First-principles data

| Formula | Space group | Theory | Remark | Surface energy σ [J m⁻²] |
|---|---|---|---|---|
| orthorhombic BiNb2O6F(110) surface | Imma, #74 | DFT (r2SCAN) | perhaps lowered by a distortion | 0.57 |